Mg₄PdAg₂ [R-3m, #166] was studied in rev-vdW-DF2 (remark: doubtful: it includes the strain energy of another functional's geometry), where its E_form equals -0.33 eV per atom. Within DFT-r2SCAN, baddeleyite-type TaNO (remark: doubtful: two programs disagree under PBEsol) is found to have an E_form of -2.18 eV per atom. SrCa₂Ag [P4mm, #99] was studied in DFT (LDA), where its E_form equals -0.14 eV per atom. LiZrIrSn [F-43m] was studied in RPA@r2SCAN, where its E_form equals -0.84 eV per atom. Within DFT-HSE06, GeSi5 [Imm2] (remark: doubtful: it includes the strain energy of another functional's geometry) is found to have an E_form of 0.01 eV per atom. Within HSE06+D3(BJ), MoSTe [P-6m2, #187] is found to have an E_form of -0.63 eV per atom. Within WC, CuAlSTe [Cc, #9] (remark: doubtful: it includes the strain energy of another functional's geometry) is found to have an E_form of -0.52 eV per atom. Within PET-OMAD-S (machine-learned potential), Ba₂MgTe₂Cl₂ [I4/mmm, #139] is found to have an E_form of -1.69 eV per atom.